Within PBEsol on HSE06 geometries, the Mg_Ga–C_O center in beta-gallia (charge +2, spin 1/2, on the O site with 3 Ga at a mean 1.91 Å and the Ga site with 6 O at a mean 2.00 Å, about C1 symmetry, nucleus: Mg with 5 O at 1.95 to 2.11 Å, part of the defect, 3.64 Å from the atom with the most spin) (remark: the isotropic part lacks core polarization) is found to have an isotropic ²⁵Mg hyperfine coupling a of -0.45 MHz and an axial ²⁵Mg hyperfine coupling b (A∥ = a + 2b) of -0.15 MHz.